Computed values

When ZrTa2Rh9 (P-3m1) (uniaxial strain ε = +1% along [11-20]) is calculated with r2SCAN+SOC, the density of states within about 0.4 eV of the Fermi level is 0.642 states/eV per atom.
When LuOH (R-3m) is calculated with AM05, the elastic Debye temperature is 381.9 K.
We ran MACE-MPA-0 (machine-learned potential) on strontium orthostannate (Cmce) and found that its volume is 15.3 Å³ per atom.
When Sn7Ge4Si (P3m1) is calculated with PBEsol+D3(BJ), the density of states within about 0.4 eV of the Fermi level is 0.131 states/eV per atom.
We ran PET-OMAD-S (machine-learned potential) on Cd2HgSeTe2 (P3m1) and found that its volume is 32.3 Å³ per atom.
When ordered InBr2I0.5Cl0.5 (Cm) is calculated with r2SCAN+D3(BJ), the formation energy is -1.21 eV per atom.
We ran DFT-PBEsol on Sc2NbZn (P4/mmm) (under biaxial strain of -3.6% in the (100) plane) and found that its density of states within about 0.2 eV of the Fermi level is 0.923 states/eV per atom, its mean Fermi velocity is 3.030 10⁵ m/s, its energy relative to the unstrained cell is 25.49 meV/atom and its mean in-plane stress, positive in tension is -5.760 GPa.
We ran DFT-PBEsol on CuAu-ordered copper indium telluride (P-4m2) and found that its formation energy is -0.22 eV per atom. Measurements on CuInTe2 (I-42d) find a formation enthalpy of -107.1 kJ/mol.